Compound, Symmetry, System, Theory, Result
ferroelectric LiNbO3, R3c, Pd on Nb's site, DD-RSH-CAM, nearest-neighbor Pd-O distance (charge state -3) 2.14 angstrom; displacement of Pd from the lattice site in charge state -3 0.14 angstrom; nearest-neighbor Pd-O distance (charge state -4) 2.15 angstrom; displacement of Pd from the lattice site in charge state -4 0.04 angstrom
cubic Sc2O3, Ia-3, interstitial Pd, DFT-r2SCAN, nearest-neighbor Pd-O distance (charge state +4) 2.02 angstrom; nearest-neighbor Pd-O distance (charge state +1) 2.17 angstrom; nearest-neighbor Pd-O distance (charge state 0) 2.16 angstrom
orthorhombic ordered Mg0.5Zn0.5O, Pmc21, "substitutional Pd impurity at the Mg site, alloy with an ordered atomic arrangement", DFT-HSE06, nearest-neighbor Pd-O distance (charge state -1) 2.09 angstrom; displacement of Pd from the lattice site in charge state -1 0.55 angstrom